Computed values

Within HSE06, Cd1 S1 Se2 Te1 Zn3 (space group Cm) is found to have a frequency of the lowest Γ-point optical mode (negative values denote imaginary frequencies) of 56.50 cm⁻¹.
B5 N4 P1 (space group Imm2) was studied in r²SCAN, where its frequency of the lowest Γ-point optical mode (negative values denote imaginary frequencies) equals 318.0 cm⁻¹.